Relaxed structures from a DFT study of these cases:
- H2 adsorbed on a full inhibitor layer of benzaldehyde (bound by benzaldehyde → C7H5O* + ½ H2; 2.5 per nm²) on bare Ru(0001)
- the reaction C7H5O* + H2 → benzaldehyde + H* at a full inhibitor layer of benzaldehyde (bound by benzaldehyde → C7H5O* + ½ H2; 2.5 per nm²) on bare Ru(0001)

They can include metastable forms and reference structures, such as a clean host or a free molecule. Learned potentials proposed many of the starting structures, and made any amorphous part.

A slab (C28H22O4Ru100), relaxed in r2SCAN+rVV10 with the first 50 atoms held:
154
Lattice="13.485 0 0 -6.7425 11.6784 0 0 0 27.5" pbc="T T F"
Ru 0 1.557 6
Ru 2.697 1.557 6
Ru 5.394 1.557 6
Ru 8.091 1.557 6
Ru 10.788 1.557 6
Ru -1.349 3.893 6
Ru 1.348 3.893 6
Ru 4.045 3.893 6
Ru 6.742 3.893 6
Ru 9.439 3.893 6
Ru -2.697 6.229 6
Ru 0 6.229 6
Ru 2.697 6.229 6
Ru 5.394 6.229 6
Ru 8.091 6.229 6
Ru -4.046 8.564 6
Ru -1.349 8.564 6
Ru 1.348 8.564 6
Ru 4.045 8.564 6
Ru 6.742 8.564 6
Ru -5.394 10.9 6
Ru -2.697 10.9 6
Ru 0 10.9 6
Ru 2.697 10.9 6
Ru 5.394 10.9 6
Ru 1.348 0.779 8.126
Ru 4.045 0.779 8.126
Ru 6.742 0.779 8.126
Ru 9.439 0.779 8.126
Ru 12.136 0.779 8.126
Ru 0 3.114 8.126
Ru 2.697 3.114 8.126
Ru 5.394 3.114 8.126
Ru 8.091 3.114 8.126
Ru 10.788 3.114 8.126
Ru -1.349 5.45 8.126
Ru 1.348 5.45 8.126
Ru 4.045 5.45 8.126
Ru 6.742 5.45 8.126
Ru 9.439 5.45 8.126
Ru -2.697 7.786 8.126
Ru 0 7.786 8.126
Ru 2.697 7.786 8.126
Ru 5.394 7.786 8.126
Ru 8.091 7.786 8.126
Ru -4.046 10.121 8.126
Ru -1.349 10.121 8.126
Ru 1.348 10.121 8.126
Ru 4.045 10.121 8.126
Ru 6.742 10.121 8.126
Ru 0.006 1.566 10.224
Ru 2.714 1.559 10.243
Ru 8.088 1.554 10.219
Ru 10.782 1.561 10.243
Ru -1.348 3.9 10.235
Ru 4.054 3.892 10.249
Ru 6.751 3.889 10.244
Ru 9.442 3.897 10.242
Ru -2.698 6.238 10.233
Ru 0.005 6.213 10.249
Ru 2.711 6.226 10.247
Ru 5.387 6.23 10.242
Ru 8.083 6.233 10.239
Ru -1.342 8.558 10.242
Ru 1.35 8.558 10.228
Ru 4.045 8.572 10.246
Ru 6.737 8.571 10.245
Ru 0.007 10.886 10.231
Ru 5.388 10.912 10.242
Ru 5.389 1.556 10.257
Ru 1.353 3.895 10.258
Ru -4.046 8.565 10.265
Ru -5.391 10.891 10.251
Ru -2.688 10.884 10.252
Ru 2.69 10.896 10.26
Ru 1.348 0.794 12.244
Ru 4.056 0.74 12.296
Ru 6.746 0.76 12.265
Ru 12.165 0.785 12.311
Ru 5.412 3.073 12.317
Ru 8.109 3.08 12.313
Ru 10.777 3.111 12.325
Ru -1.379 5.483 12.344
Ru 4.025 5.481 12.276
Ru 9.419 5.473 12.322
Ru -2.658 7.756 12.292
Ru -0.035 7.771 12.279
Ru 2.711 7.786 12.267
Ru 5.379 7.762 12.283
Ru -1.35 10.096 12.347
Ru 6.762 10.148 12.311
Ru 9.402 0.787 12.359
Ru 0.037 3.103 12.383
Ru 2.722 3.089 12.392
Ru 1.376 5.472 12.369
Ru 6.727 5.456 12.366
Ru 8.06 7.825 12.353
Ru -4.004 10.141 12.351
Ru 1.325 10.065 12.43
Ru 4.02 10.112 12.392
C 7.081 3.67 13.963
C -1.329 4.209 13.965
C 5.429 11.254 13.958
C -2.4 10.31 14.056
O -3.207 11.372 14.091
O 5.99 3.113 14.377
O 11.215 3.427 14.383
C 0.062 4.035 14.399
C 7.476 5.023 14.384
C 8.89 5.374 14.443
O 6.426 10.544 14.377
C 4.042 11.044 14.402
C 8.504 0.323 14.517
C 9.904 0.526 14.472
C 2.046 2.557 14.527
C 0.602 2.715 14.515
C 2.899 3.696 14.525
C 2.327 5.028 14.512
C 0.921 5.21 14.477
C 6.459 6.028 14.492
C 9.237 6.75 14.494
C 6.854 7.416 14.469
C 8.234 7.779 14.517
C 3.522 9.714 14.521
C 2.079 9.536 14.556
C 1.212 10.662 14.557
H -0.695 8.326 14.721
H 7.866 1.14 14.839
H 10.331 1.462 14.812
H 9.588 4.636 14.82
H 5.464 5.76 14.828
H -3.241 7.016 14.8
H 6.144 8.187 14.756
H 2.46 1.609 14.856
H -0.027 1.903 14.859
H 3.923 3.582 14.857
H 2.948 5.849 14.861
H 0.478 6.123 14.859
H 1.693 8.592 14.927
H -4.989 8.765 14.877
H 4.153 8.916 14.894
H 0.205 10.547 14.934
C -2.337 9.561 15.327
C -1.383 8.557 15.535
H -3.949 10.655 16.233
C -3.217 9.87 16.377
H 9.159 2.933 16.554
C -1.326 7.858 16.73
H 8.445 2.962 16.76
H -0.585 7.079 16.868
C -3.167 9.162 17.569
C -2.227 8.152 17.75
H -3.867 9.398 18.362
H -2.193 7.6 18.681

A slab (C28H22O4Ru100), relaxed in r2SCAN+rVV10 with the first 50 atoms held:
154
Lattice="13.485 0 0 -6.7425 11.6784 0 0 0 27.5" pbc="T T F"
Ru 0 1.557 6
Ru 2.697 1.557 6
Ru 5.394 1.557 6
Ru 8.091 1.557 6
Ru 10.788 1.557 6
Ru -1.349 3.893 6
Ru 1.348 3.893 6
Ru 4.045 3.893 6
Ru 6.742 3.893 6
Ru 9.439 3.893 6
Ru -2.697 6.229 6
Ru 0 6.229 6
Ru 2.697 6.229 6
Ru 5.394 6.229 6
Ru 8.091 6.229 6
Ru -4.046 8.564 6
Ru -1.349 8.564 6
Ru 1.348 8.564 6
Ru 4.045 8.564 6
Ru 6.742 8.564 6
Ru -5.394 10.9 6
Ru -2.697 10.9 6
Ru 0 10.9 6
Ru 2.697 10.9 6
Ru 5.394 10.9 6
Ru 1.348 0.779 8.126
Ru 4.045 0.779 8.126
Ru 6.742 0.779 8.126
Ru 9.439 0.779 8.126
Ru 12.136 0.779 8.126
Ru 0 3.114 8.126
Ru 2.697 3.114 8.126
Ru 5.394 3.114 8.126
Ru 8.091 3.114 8.126
Ru 10.788 3.114 8.126
Ru -1.349 5.45 8.126
Ru 1.348 5.45 8.126
Ru 4.045 5.45 8.126
Ru 6.742 5.45 8.126
Ru 9.439 5.45 8.126
Ru -2.697 7.786 8.126
Ru 0 7.786 8.126
Ru 2.697 7.786 8.126
Ru 5.394 7.786 8.126
Ru 8.091 7.786 8.126
Ru -4.046 10.121 8.126
Ru -1.349 10.121 8.126
Ru 1.348 10.121 8.126
Ru 4.045 10.121 8.126
Ru 6.742 10.121 8.126
Ru -0.003 1.579 10.239
Ru 2.715 1.579 10.246
Ru 8.088 1.553 10.224
Ru -1.343 3.893 10.236
Ru 4.054 3.894 10.245
Ru 6.755 3.889 10.239
Ru 9.447 3.891 10.243
Ru -2.699 6.234 10.227
Ru 0.001 6.217 10.24
Ru 2.714 6.229 10.245
Ru 5.39 6.229 10.244
Ru 8.085 6.227 10.24
Ru -4.046 8.561 10.247
Ru -1.334 8.557 10.232
Ru 1.342 8.56 10.229
Ru 4.048 8.575 10.246
Ru 6.732 8.559 10.237
Ru -5.389 10.883 10.24
Ru -0.002 10.875 10.242
Ru 5.392 10.915 10.241
Ru 5.388 1.55 10.252
Ru 10.79 1.553 10.253
Ru 1.352 3.888 10.268
Ru -2.692 10.893 10.25
Ru 2.688 10.897 10.262
Ru 1.377 0.74 12.273
Ru 4.076 0.763 12.303
Ru 6.751 0.759 12.256
Ru 12.172 0.789 12.335
Ru 5.42 3.08 12.308
Ru 8.111 3.081 12.311
Ru 10.792 3.101 12.334
Ru -1.378 5.479 12.324
Ru 4.025 5.474 12.273
Ru 9.43 5.476 12.333
Ru -2.664 7.762 12.276
Ru -0.055 7.79 12.276
Ru 2.718 7.798 12.257
Ru 5.376 7.757 12.275
Ru -4.035 10.086 12.275
Ru 6.76 10.117 12.3
Ru 9.405 0.791 12.363
Ru 0.053 3.118 12.421
Ru 2.726 3.12 12.404
Ru 1.373 5.502 12.356
Ru 6.735 5.457 12.368
Ru 8.06 7.812 12.36
Ru -1.401 10.107 12.388
Ru 1.324 10.066 12.44
Ru 4.014 10.117 12.388
H 1.774 0.233 13.917
H 1.004 0.588 13.982
C 7.071 3.674 13.958
C -1.293 4.244 13.961
C 5.404 11.208 13.962
C -2.131 10.637 14.19
O 4.18 0.167 14.315
O 5.97 3.131 14.365
O 11.283 3.434 14.393
C 0.102 4.198 14.42
C 7.494 5.016 14.386
O 6.356 10.429 14.366
C 4.019 11.036 14.405
C 8.503 0.348 14.522
C 9.904 0.534 14.478
C 2.961 4.095 14.502
C 8.919 5.318 14.455
C 0.866 5.433 14.457
C 2.284 5.377 14.484
C 6.514 6.056 14.493
C 9.321 6.676 14.494
C 6.961 7.43 14.482
C 8.352 7.746 14.517
C 3.489 9.71 14.519
C 0.75 2.942 14.577
C 2.206 2.896 14.581
C 2.045 9.551 14.561
C 1.199 10.693 14.56
H 7.871 1.169 14.846
H 10.347 1.46 14.822
H 4.002 4.054 14.806
H 9.591 4.552 14.823
H 5.512 5.829 14.839
H 0.348 6.329 14.783
H 2.839 6.25 14.814
H -3.15 6.908 14.802
H 6.275 8.221 14.772
H -0.755 8.391 14.801
H 1.643 8.618 14.946
H -4.827 8.716 14.89
H 4.12 8.909 14.885
H 0.196 10.594 14.945
H 2.707 2.013 14.961
H 0.175 2.112 14.967
C -2.226 9.813 15.423
C -1.437 8.672 15.602
H -3.717 11.074 16.314
C -3.111 10.186 16.444
C -1.53 7.917 16.76
H -0.907 7.038 16.886
C -3.224 9.414 17.591
C -2.434 8.279 17.754
H -3.929 9.698 18.363
H -2.52 7.682 18.654

A slab (C21H16O3Ru100), relaxed in r2SCAN+rVV10 with the first 50 atoms held:
140
Lattice="13.485 0 0 -6.7425 11.6784 0 0 0 27.5" pbc="T T F"
Ru 0 1.557 6
Ru 2.697 1.557 6
Ru 5.394 1.557 6
Ru 8.091 1.557 6
Ru 10.788 1.557 6
Ru -1.349 3.893 6
Ru 1.348 3.893 6
Ru 4.045 3.893 6
Ru 6.742 3.893 6
Ru 9.439 3.893 6
Ru -2.697 6.229 6
Ru 0 6.229 6
Ru 2.697 6.229 6
Ru 5.394 6.229 6
Ru 8.091 6.229 6
Ru -4.046 8.564 6
Ru -1.349 8.564 6
Ru 1.348 8.564 6
Ru 4.045 8.564 6
Ru 6.742 8.564 6
Ru -5.394 10.9 6
Ru -2.697 10.9 6
Ru 0 10.9 6
Ru 2.697 10.9 6
Ru 5.394 10.9 6
Ru 1.348 0.779 8.126
Ru 4.045 0.779 8.126
Ru 6.742 0.779 8.126
Ru 9.439 0.779 8.126
Ru 12.136 0.779 8.126
Ru 0 3.114 8.126
Ru 2.697 3.114 8.126
Ru 5.394 3.114 8.126
Ru 8.091 3.114 8.126
Ru 10.788 3.114 8.126
Ru -1.349 5.45 8.126
Ru 1.348 5.45 8.126
Ru 4.045 5.45 8.126
Ru 6.742 5.45 8.126
Ru 9.439 5.45 8.126
Ru -2.697 7.786 8.126
Ru 0 7.786 8.126
Ru 2.697 7.786 8.126
Ru 5.394 7.786 8.126
Ru 8.091 7.786 8.126
Ru -4.046 10.121 8.126
Ru -1.349 10.121 8.126
Ru 1.348 10.121 8.126
Ru 4.045 10.121 8.126
Ru 6.742 10.121 8.126
Ru 0.002 1.563 10.239
Ru 8.089 1.558 10.227
Ru 10.79 1.555 10.248
Ru -1.35 3.887 10.235
Ru 4.045 3.895 10.245
Ru 6.744 3.892 10.237
Ru 9.446 3.898 10.236
Ru -2.692 6.233 10.24
Ru 5.391 6.233 10.236
Ru 8.096 6.223 10.246
Ru -1.34 8.56 10.24
Ru 1.354 8.562 10.23
Ru 6.735 8.566 10.242
Ru -5.392 10.901 10.244
Ru -0.002 10.875 10.244
Ru 5.388 10.912 10.238
Ru 2.703 1.568 10.251
Ru 5.385 1.556 10.261
Ru 1.353 3.893 10.252
Ru 0 6.217 10.257
Ru 2.698 6.228 10.263
Ru -4.048 8.562 10.254
Ru 4.044 8.567 10.254
Ru -2.688 10.896 10.251
Ru 2.693 10.895 10.263
Ru 1.356 0.818 12.272
Ru 4.035 0.774 12.313
Ru 6.75 0.762 12.261
Ru 0.001 3.117 12.299
Ru 2.681 3.133 12.295
Ru 5.375 3.086 12.331
Ru 8.118 3.08 12.313
Ru 10.811 3.12 12.294
Ru -1.315 5.407 12.311
Ru 1.356 5.439 12.301
Ru 4.005 5.463 12.286
Ru 2.706 7.745 12.289
Ru -2.677 7.771 12.296
Ru -0.004 7.765 12.304
Ru 5.38 7.755 12.286
Ru -4.031 10.108 12.283
Ru 6.774 10.147 12.311
Ru 9.403 0.795 12.372
Ru 12.194 0.843 12.356
Ru 6.74 5.45 12.37
Ru 9.456 5.453 12.363
Ru 8.061 7.811 12.362
Ru -1.399 10.126 12.385
Ru 1.331 10.072 12.423
Ru 4.019 10.113 12.387
H -1.283 6.939 13.357
C 7.064 3.661 13.957
C 5.478 11.26 13.964
C -2.21 10.596 14.18
O 3.968 0.076 14.266
O 5.97 3.114 14.366
C 7.49 5.001 14.39
O 6.445 10.513 14.374
C 4.084 11.068 14.396
C 8.557 0.373 14.52
C 9.96 0.559 14.475
C 8.916 5.306 14.48
C 6.503 6.033 14.497
C 9.308 6.669 14.524
C 6.941 7.411 14.479
C 8.331 7.731 14.525
C 3.552 9.745 14.523
C 2.11 9.581 14.565
C 1.256 10.714 14.556
H 10.401 1.484 14.831
H 5.499 5.792 14.831
H 6.253 8.2 14.771
H 7.927 1.189 14.858
H 9.571 4.551 14.902
H -3.175 6.914 14.858
H -0.647 8.494 14.908
H 1.717 8.636 14.926
H -4.858 8.703 14.901
H 4.179 8.941 14.889
H 0.25 10.612 14.934
C -2.266 9.798 15.43
C -1.384 8.739 15.666
H -3.897 10.943 16.231
C -3.219 10.117 16.41
C -1.455 8.005 16.839
H -0.761 7.189 17.006
C -3.301 9.368 17.573
C -2.422 8.311 17.792
H -4.054 9.609 18.315
H -2.488 7.73 18.704

A slab (C21H16O3Ru100), relaxed in r2SCAN+rVV10 with the first 50 atoms held:
140
Lattice="13.485 0 0 -6.7425 11.6784 0 0 0 27.5" pbc="T T F"
Ru 0 1.557 6
Ru 2.697 1.557 6
Ru 5.394 1.557 6
Ru 8.091 1.557 6
Ru 10.788 1.557 6
Ru -1.348 3.893 6
Ru 1.348 3.893 6
Ru 4.045 3.893 6
Ru 6.742 3.893 6
Ru 9.44 3.893 6
Ru -2.697 6.228 6
Ru 0 6.228 6
Ru 2.697 6.228 6
Ru 5.394 6.228 6
Ru 8.091 6.228 6
Ru -4.045 8.564 6
Ru -1.348 8.564 6
Ru 1.348 8.564 6
Ru 4.045 8.564 6
Ru 6.742 8.564 6
Ru -5.394 10.9 6
Ru -2.697 10.9 6
Ru 0 10.9 6
Ru 2.697 10.9 6
Ru 5.394 10.9 6
Ru 1.348 0.779 8.126
Ru 4.045 0.779 8.126
Ru 6.742 0.779 8.126
Ru 9.44 0.779 8.126
Ru 12.136 0.779 8.126
Ru 0 3.114 8.126
Ru 2.697 3.114 8.126
Ru 5.394 3.114 8.126
Ru 8.091 3.114 8.126
Ru 10.788 3.114 8.126
Ru -1.348 5.45 8.126
Ru 1.348 5.45 8.126
Ru 4.045 5.45 8.126
Ru 6.742 5.45 8.126
Ru 9.44 5.45 8.126
Ru -2.697 7.786 8.126
Ru 0 7.786 8.126
Ru 2.697 7.786 8.126
Ru 5.394 7.786 8.126
Ru 8.091 7.786 8.126
Ru -4.045 10.121 8.126
Ru -1.348 10.121 8.126
Ru 1.348 10.121 8.126
Ru 4.045 10.121 8.126
Ru 6.742 10.121 8.126
Ru 0.004 1.56 10.234
Ru 8.088 1.559 10.224
Ru 10.788 1.556 10.247
Ru 4.047 3.895 10.247
Ru 6.744 3.892 10.24
Ru 9.444 3.9 10.235
Ru -2.693 6.238 10.234
Ru 5.389 6.231 10.237
Ru 8.095 6.225 10.248
Ru -1.346 8.563 10.237
Ru 1.351 8.56 10.235
Ru 6.737 8.568 10.242
Ru -5.393 10.894 10.243
Ru -2.691 10.889 10.25
Ru 0.005 10.888 10.231
Ru 5.387 10.913 10.238
Ru 2.71 1.562 10.252
Ru 5.387 1.558 10.268
Ru -1.348 3.894 10.252
Ru 1.352 3.892 10.258
Ru 0.001 6.215 10.257
Ru 2.7 6.227 10.258
Ru -4.044 8.56 10.264
Ru 4.043 8.565 10.252
Ru 2.694 10.895 10.259
Ru 1.349 0.822 12.263
Ru 4.026 0.766 12.315
Ru 6.751 0.761 12.269
Ru 12.181 0.838 12.35
Ru 0.001 3.097 12.323
Ru 2.697 3.125 12.295
Ru 5.37 3.077 12.34
Ru 8.117 3.079 12.314
Ru 10.799 3.109 12.294
Ru -1.333 5.444 12.314
Ru 1.358 5.45 12.322
Ru 4.006 5.459 12.288
Ru 2.704 7.748 12.287
Ru -2.656 7.753 12.288
Ru -0.018 7.764 12.282
Ru 5.379 7.758 12.285
Ru -4.012 10.14 12.342
Ru -1.355 10.106 12.342
Ru 6.76 10.145 12.308
Ru 9.405 0.793 12.367
Ru 6.738 5.452 12.373
Ru 9.461 5.457 12.36
Ru 8.064 7.815 12.354
Ru 1.33 10.07 12.42
Ru 4.02 10.113 12.387
H -0.003 4.667 13.391
C 7.072 3.656 13.961
C 5.458 11.256 13.963
C -2.396 10.319 14.053
O -3.227 11.357 14.085
O 5.978 3.112 14.373
C 7.497 4.997 14.39
O 6.429 10.512 14.371
C 4.064 11.061 14.398
C 8.529 0.354 14.516
C 9.932 0.548 14.474
C 8.923 5.308 14.47
C 6.503 6.023 14.502
C 9.308 6.675 14.504
C 6.934 7.401 14.481
C 8.321 7.729 14.513
C 3.536 9.735 14.522
C 2.093 9.565 14.557
C 1.232 10.694 14.554
H -0.676 8.329 14.69
H 7.896 1.17 14.849
H 10.365 1.474 14.835
H 5.502 5.774 14.837
H -3.174 6.924 14.837
H 6.243 8.188 14.771
H 9.582 4.559 14.896
H 1.704 8.617 14.914
H -4.875 8.707 14.877
H 4.164 8.932 14.889
H 0.224 10.583 14.928
C -2.307 9.573 15.324
C -1.349 8.568 15.513
H -3.896 10.677 16.259
C -3.165 9.888 16.39
C -1.267 7.873 16.708
H -0.524 7.093 16.826
C -3.088 9.184 17.582
C -2.144 8.175 17.746
H -3.768 9.425 18.391
H -2.088 7.629 18.68

A slab (C21H16O3Ru100), relaxed in r2SCAN+rVV10 with the first 50 atoms held:
140
Lattice="13.485 0 0 -6.7425 11.6784 0 0 0 27.5" pbc="T T F"
Ru 0 1.557 6
Ru 2.697 1.557 6
Ru 5.394 1.557 6
Ru 8.091 1.557 6
Ru 10.788 1.557 6
Ru -1.349 3.893 6
Ru 1.348 3.893 6
Ru 4.045 3.893 6
Ru 6.742 3.893 6
Ru 9.439 3.893 6
Ru -2.697 6.229 6
Ru 0 6.229 6
Ru 2.697 6.229 6
Ru 5.394 6.229 6
Ru 8.091 6.229 6
Ru -4.046 8.564 6
Ru -1.349 8.564 6
Ru 1.348 8.564 6
Ru 4.045 8.564 6
Ru 6.742 8.564 6
Ru -5.394 10.9 6
Ru -2.697 10.9 6
Ru 0 10.9 6
Ru 2.697 10.9 6
Ru 5.394 10.9 6
Ru 1.348 0.779 8.126
Ru 4.045 0.779 8.126
Ru 6.742 0.779 8.126
Ru 9.439 0.779 8.126
Ru 12.136 0.779 8.126
Ru 0 3.114 8.126
Ru 2.697 3.114 8.126
Ru 5.394 3.114 8.126
Ru 8.091 3.114 8.126
Ru 10.788 3.114 8.126
Ru -1.349 5.45 8.126
Ru 1.348 5.45 8.126
Ru 4.045 5.45 8.126
Ru 6.742 5.45 8.126
Ru 9.439 5.45 8.126
Ru -2.697 7.786 8.126
Ru 0 7.786 8.126
Ru 2.697 7.786 8.126
Ru 5.394 7.786 8.126
Ru 8.091 7.786 8.126
Ru -4.046 10.121 8.126
Ru -1.349 10.121 8.126
Ru 1.348 10.121 8.126
Ru 4.045 10.121 8.126
Ru 6.742 10.121 8.126
Ru 8.101 1.55 10.238
Ru 0.001 1.56 10.229
Ru 2.694 1.561 10.247
Ru 5.392 1.556 10.241
Ru 10.783 1.558 10.248
Ru -1.35 3.895 10.234
Ru 4.049 3.893 10.248
Ru 6.753 3.886 10.244
Ru -2.695 6.239 10.235
Ru 2.712 6.229 10.231
Ru 5.388 6.233 10.243
Ru 8.08 6.231 10.247
Ru -1.338 8.554 10.239
Ru 1.343 8.56 10.245
Ru 6.73 8.564 10.239
Ru -2.687 10.885 10.243
Ru 0 10.88 10.238
Ru 5.386 10.905 10.248
Ru 1.35 3.897 10.251
Ru 9.439 3.893 10.253
Ru 0.009 6.223 10.253
Ru -4.045 8.564 10.251
Ru 4.043 8.57 10.257
Ru -5.391 10.903 10.256
Ru 2.695 10.897 10.257
Ru 4.077 0.745 12.302
Ru 6.77 0.748 12.267
Ru 12.112 0.745 12.281
Ru 1.336 0.758 12.304
Ru 9.443 0.765 12.299
Ru 8.124 3.045 12.343
Ru 5.412 3.092 12.313
Ru 10.76 3.09 12.343
Ru -1.375 5.479 12.34
Ru 4.029 5.485 12.281
Ru 9.432 5.488 12.336
Ru -2.663 7.777 12.289
Ru -0.01 7.798 12.303
Ru 2.703 7.817 12.286
Ru 5.36 7.812 12.296
Ru -4.057 10.121 12.297
Ru 1.364 10.111 12.304
Ru 4.036 10.127 12.297
Ru 6.726 10.159 12.306
Ru 0.032 3.107 12.373
Ru 2.721 3.087 12.367
Ru 1.38 5.476 12.36
Ru 6.729 5.467 12.366
Ru 8.061 7.821 12.373
Ru -1.354 10.118 12.395
H -5.425 10.908 13.41
C 7.057 3.672 13.962
C -1.312 4.215 13.963
C -1.904 10.727 14.224
O 4.306 0.206 14.334
O 5.943 3.161 14.362
O 11.236 3.414 14.362
C 0.071 4.011 14.395
C 7.501 5.012 14.384
C 1.985 2.451 14.518
C 0.554 2.667 14.507
C 2.883 3.554 14.525
C 2.37 4.906 14.504
C 0.973 5.153 14.47
C 8.927 5.295 14.466
C 6.534 6.063 14.496
C 9.35 6.644 14.521
C 7.002 7.433 14.505
C 8.396 7.725 14.538
H 2.372 1.486 14.827
H 9.585 4.509 14.815
H 3.029 5.704 14.836
H 5.531 5.843 14.842
H -3.116 6.863 14.834
H 6.308 8.215 14.803
H -0.112 1.885 14.855
H 3.901 3.396 14.857
H 0.575 6.083 14.86
H -4.76 8.69 14.904
H -0.183 8.729 14.88
C -1.903 9.881 15.439
C -0.974 8.851 15.618
H -3.607 10.885 16.27
C -2.896 10.079 16.408
C -1.046 8.025 16.73
H -0.313 7.239 16.87
C -2.98 9.236 17.506
C -2.058 8.206 17.669
H -3.766 9.38 18.238
H -2.123 7.55 18.528

A slab (C21H16O3Ru100), relaxed in r2SCAN+rVV10 with the first 50 atoms held:
140
Lattice="13.485 0 0 -6.7425 11.6784 0 0 0 27.5" pbc="T T F"
Ru 0 1.557 6
Ru 2.697 1.557 6
Ru 5.394 1.557 6
Ru 8.091 1.557 6
Ru 10.788 1.557 6
Ru -1.348 3.893 6
Ru 1.348 3.893 6
Ru 4.045 3.893 6
Ru 6.742 3.893 6
Ru 9.44 3.893 6
Ru -2.697 6.228 6
Ru 0 6.228 6
Ru 2.697 6.228 6
Ru 5.394 6.228 6
Ru 8.091 6.228 6
Ru -4.045 8.564 6
Ru -1.348 8.564 6
Ru 1.348 8.564 6
Ru 4.045 8.564 6
Ru 6.742 8.564 6
Ru -5.394 10.9 6
Ru -2.697 10.9 6
Ru 0 10.9 6
Ru 2.697 10.9 6
Ru 5.394 10.9 6
Ru 1.348 0.779 8.126
Ru 4.045 0.779 8.126
Ru 6.742 0.779 8.126
Ru 9.44 0.779 8.126
Ru 12.136 0.779 8.126
Ru 0 3.114 8.126
Ru 2.697 3.114 8.126
Ru 5.394 3.114 8.126
Ru 8.091 3.114 8.126
Ru 10.788 3.114 8.126
Ru -1.348 5.45 8.126
Ru 1.348 5.45 8.126
Ru 4.045 5.45 8.126
Ru 6.742 5.45 8.126
Ru 9.44 5.45 8.126
Ru -2.697 7.786 8.126
Ru 0 7.786 8.126
Ru 2.697 7.786 8.126
Ru 5.394 7.786 8.126
Ru 8.091 7.786 8.126
Ru -4.045 10.121 8.126
Ru -1.348 10.121 8.126
Ru 1.348 10.121 8.126
Ru 4.045 10.121 8.126
Ru 6.742 10.121 8.126
Ru 0.001 1.562 10.24
Ru 2.697 1.561 10.245
Ru 5.388 1.555 10.245
Ru 8.102 1.55 10.238
Ru 10.78 1.559 10.246
Ru -1.35 3.894 10.234
Ru 4.05 3.891 10.247
Ru 6.753 3.885 10.245
Ru -2.695 6.24 10.234
Ru 0.008 6.223 10.249
Ru 2.713 6.227 10.231
Ru 5.388 6.235 10.244
Ru 8.079 6.233 10.245
Ru -1.338 8.555 10.242
Ru 1.342 8.56 10.244
Ru 6.733 8.558 10.229
Ru -2.685 10.889 10.246
Ru 0.001 10.882 10.236
Ru 1.349 3.895 10.255
Ru 9.439 3.892 10.253
Ru -4.048 8.566 10.254
Ru 4.043 8.57 10.257
Ru -5.394 10.904 10.258
Ru 2.695 10.898 10.256
Ru 5.391 10.906 10.26
Ru 4.063 0.736 12.308
Ru 6.769 0.747 12.268
Ru 12.105 0.743 12.305
Ru 1.35 0.757 12.292
Ru 9.438 0.764 12.299
Ru 8.126 3.046 12.346
Ru 5.412 3.09 12.314
Ru 10.76 3.092 12.342
Ru -1.377 5.48 12.334
Ru 4.027 5.484 12.279
Ru 9.43 5.488 12.334
Ru -2.664 7.773 12.291
Ru -0.01 7.798 12.301
Ru 2.704 7.818 12.283
Ru 5.358 7.811 12.295
Ru -4.045 10.122 12.28
Ru 1.363 10.111 12.304
Ru 4.024 10.121 12.3
Ru 6.734 10.147 12.3
Ru 0.036 3.118 12.384
Ru 2.717 3.09 12.376
Ru 1.382 5.481 12.361
Ru 6.73 5.468 12.364
Ru 8.058 7.835 12.381
Ru -1.346 10.116 12.394
H 6.728 11.616 13.394
C 7.061 3.678 13.963
C -1.311 4.227 13.963
C -1.952 10.673 14.22
O 4.192 0.125 14.323
O 5.949 3.166 14.365
O 11.243 3.423 14.362
C 0.074 4.05 14.403
C 7.502 5.021 14.381
C 2.013 2.52 14.529
C 0.578 2.718 14.52
C 2.894 3.635 14.525
C 2.36 4.981 14.503
C 0.958 5.205 14.471
C 8.926 5.316 14.462
C 6.526 6.065 14.491
C 9.337 6.671 14.517
C 6.981 7.44 14.497
C 8.375 7.745 14.54
H 2.411 1.562 14.846
H 9.59 4.539 14.821
H 3.004 5.79 14.837
H 5.526 5.837 14.839
H -3.131 6.898 14.827
H 6.279 8.213 14.8
H -0.078 1.928 14.864
H 3.915 3.495 14.854
H 0.545 6.132 14.851
H -4.791 8.708 14.919
H -0.177 8.726 14.867
C -1.922 9.834 15.439
C -0.963 8.83 15.613
H -3.636 10.803 16.29
C -2.905 10.013 16.421
C -0.999 8.011 16.731
H -0.243 7.246 16.868
C -2.952 9.177 17.526
C -2.003 8.171 17.682
H -3.729 9.309 18.27
H -2.04 7.519 18.546
